Computed values

According to SevenNet-l3i5 (machine-learned potential), Sr2SiO4 (space group P21/m, no. 11) has a volume per atom of 15.4 Å³/atom.
At the r2SCAN+D3(BJ)-ATM level, the (11-20) surface plane of ordered Rb0.5K2.5P (space group P3m1, no. 156) (slab thickness = 8.5 Å) shows an E_vac − E_CBM of 1.99 eV.
At the HSE06 hybrid DFT level, ordered Mg0.75Cd0.25B2 (space group P6/mmm, no. 191) (remark: doubtful: it includes the strain energy of another functional's geometry) shows a formation energy referenced to the P6/mmm phases of MgB2 and CdB2 of 7.014 meV per atom.
According to mBEEF, a (110) film of Ta3In (about 7 Å thick, with Mg for the outermost In) has a DOS within ~0.2 eV of E_F of 1.058 states/eV per atom.
At the DFT-LDA level, the (11-20) surface plane of ordered AlP0.4Sb0.6 (space group R3m, no. 160) (slab thickness = 4.2 Å) shows an ionization energy of 5.68 eV.
At the HSE06 hybrid DFT level, the (11-20) surface plane of ordered AlP0.4As0.4Sb0.2 (space group R3m, no. 160) (slab thickness = 4.0 Å) shows a computed minimum vertical band gap of 2.639 eV.
At the r2SCAN+SOC level, a neutral Ta antisite on the Nb site (TaNb) in ordered Ta0.5Nb0.5Ge2 (space group C2/m, no. 12) (supercell size: 48 atoms, reference: pure elements) (remark: doubtful: it includes the strain energy of another functional's geometry) shows a formation energy E_f of 0.31 eV.
At the r2SCAN meta-GGA level, W substituting for Ti (WTi) (site 2 of 2) in Ti3NTe (space group Cmcm, no. 63) (1/18 substitution) shows an a of 3.382 Å, a b-axis length of 11.16 Å, a cell length c of 7.988 Å, a mean dopant–neighbour distance over the 2 closest atoms of 2.176 Å and a per-atom volume change ΔV/V_0 of 0.189 %.
According to rev-vdW-DF2, InHBr (space group C2/m, no. 12) has a volume per atom of 29.5 Å³/atom.
At the r2SCAN meta-GGA level, a neutral Ga antisite on the Al site (GaAl) in ordered In0.5Ga0.25Al0.25As (space group I-42m, no. 121) (40 atoms per supercell) shows an average outward displacement of the defect's nearest neighbors of 0.003 Å and a maximum change in position of a host atom of 0.005 Å.
At the EAM (force field) level, Co3Pd2Ni3 (space group R3m) (remark: without LO-TO splitting) shows a highest-frequency Γ mode without LO–TO splitting of 304 cm^-1.
According to r2SCAN+D3(BJ)-ATM, SrScAgSSe2 (space group Cmcm) has a volume per atom of 22.7 Å³/atom.
At the BEEF-vdW level, a neutral Pd vacancy (VPd) (11-fold site) in Pd3Ni3Ag2Sn4 (space group P2/m, no. 10) (supercell size: 24 atoms, reference: pure elements) (remark: doubtful: it includes the strain energy of another functional's geometry) shows a formation energy E_f of 0.25 eV.
According to HSE03, substitutional Pd (PdAg) in hcp Ag (space group P63/mmc, no. 194) (1/36 substitution) has a DOS within ~0.4 eV of E_F of 0.263 states/eV per atom.
At the DFT-LDA level, Ca2SnSe4 (space group Pbam, no. 55) (remark: doubtful: the gap is so narrow that the bands may be crossed or inverted) shows a computed minimum vertical band gap of 0.187 eV.
At the r2SCAN meta-GGA level, La substituting for Ba (LaBa) in Ba2Pt3ZnSi4 (space group C222, no. 21) (1/6 substitution) shows an a of 6.201 Å, a b-axis length of 6.201 Å, a cell length c of 10.14 Å, a mean dopant–neighbour distance over the 18 closest atoms of 3.360 Å and a per-atom volume change ΔV/V_0 of -1.276 %.